r2SCAN ΔSCF on r2SCAN+rVV10 geometries gives a surface Zn atom (bonded to 3 O, and to O of the adsorbate; 1.4 Å below the adsorbate-free surface's top heavy atom) beside intact adsorbed acetylacetone (enol) on hydroxyl-terminated wurtzite ZnO(0001) with bridging OH at a surface density of 5.6 nm⁻² (θ = 0.92 nm⁻²) (remark: the slab has an unscreened polarization field; the slab's own field lowers the top's lines by roughly 0.2 eV against the substrate's; its calibration, in a metal, may not carry over; at best metastable, as a reacted form is lower; a bond of the surface opens) a binding energy E_b of the zinc 2p3/2 level with respect to the vacuum level of the surface without adsorbates (calibrated to one measured line) of 1024.47 eV.